r2SCANh run on ordered Ba0.8Ca0.2Te in R-3m, no. 166 finished: calculated smallest direct gap = 2.903 eV
GW (G0W0@r2SCAN) run on zinc hexafluorotitanate in Fm-3m, no. 225, at p = 8 GPa finished: calculated smallest direct gap = 8.593 eV
PBEsol run on W4S2Se5Te in P3m1, no. 156 finished: calculated smallest direct gap = 0.453 eV
M08-HX run on gold(III) chloride in P21/c, no. 14, shear strain of +4.5% between the [001] and [010] directions finished: calculated smallest direct gap = 5.227 eV, median energy of the optical transitions = 11.22 eV
HSE06+D3 run on C4Cl4S3 in P-1, +1.5% biaxial strain in the (001) plane finished: calculated smallest direct gap = 3.349 eV, energy relative to the unstrained cell = 0.211 meV/atom, mean in-plane stress, positive in tension = 0.190 GPa
M06-SX run on Mg3Cd2ZnO6 in P3m1, no. 156 finished: calculated smallest direct gap = 1.538 eV
r2SCAN+rVV10 run on CF3I in Cmce, at 0.5 GPa finished: calculated smallest direct gap = 3.764 eV
HSE06 run on Cu2HgGeSe3Te in Cm, no. 8, +3.6% strain applied along the [010] axis (remark: doubtful) finished: calculated smallest direct gap = 0.284 eV
revM06 run on H4PdO2I2 in Pmna, no. 53, at p = 2.5 GPa finished: calculated smallest direct gap = 3.548 eV, median energy of the optical transitions = 8.918 eV
HSE06 run on SrCaY4O8 in F-43m, no. 216, (001) in-plane biaxial strain of -1.6% finished: calculated smallest direct gap = 5.773 eV
MN12-SX run on Pb6S2SeTe3 in C2/m, no. 12, (001) in-plane biaxial strain of -0.75% finished: calculated smallest direct gap = 1.316 eV, median energy of the optical transitions = 3.079 eV
SCAN0 run on C7H7NO3S in P-1 finished: calculated smallest direct gap = 3.961 eV
HSE06 run on B7NAs6 in I-4m2 finished: calculated smallest direct gap = 1.023 eV
r2SCAN+D3(BJ) run on C4H15B11Br6Pb in P-1 finished: calculated smallest direct gap = 4.102 eV
MS1 run on hcp Ar in P63/mmc, at 1 GPa finished: calculated smallest direct gap = 9.809 eV [expt.: Ar (fcc, Fm-3m) at ambient pressure: band gap = 14.19 eV]
HSE06+D3 run on 1T-platinum disulfide, shear strain of +2.25% between the [11-20] and [0001] directions finished: calculated smallest direct gap = 1.625 eV, energy relative to the unstrained cell = 0.657 meV/atom, shear stress = 0.520 GPa